With hybrid DFT (HSE06), we obtain for EuPdGe in P2_1/c, No. 14 a theoretical band gap Eg of 0.00 eV.